First-principles data

- Ge(100)-(2×1), with one H on each dimer atom, etch step (*Ge)2(*GeH)GeH + HCl(g) → (*Ge)2GeHCl + *GeH2 (HCl breaking the Ge-Ge dimer bond), 1.28 nm² cell: HSE06-D3(BJ)//r2SCAN+rVV10 with a ωB97M-V cluster correction (remark: r2SCAN+rVV10 missed its lab check on barriers; a lower path may exist) Ea (from the adsorbed state) 1.67 eV, overall forward barrier (maximum energy rise between any two states in reaction order) 1.67 eV
- α-cristobalite SiO2(101) surface with 4.9 single silanol groups/nm², reaction O-AlMe(OiPr)* + NH3 → O-AlMe(NH2)* + iPrOH (co-reactant's ligand exchange; following O-H* + AlMe2(OiPr) → O-AlMe(OiPr)* + CH4; the grafted Al is bonded to one O and one OH of the surface), cell area 1.63 nm²: HSE06-D3(BJ)//r2SCAN+rVV10 (remark: r2SCAN+rVV10 missed its lab check on barriers) activation energy Ea measured from the adsorbed state 0.66 eV, barrier height measured from the separated reactants -0.20 eV, reverse activation barrier Ea,r with respect to the adsorbed products 0.04 eV